Simulation summary

DFT-PBEsol predicts that Zn2Si2Bi3P [P1] has a V/N of 26.7 Å³ per atom.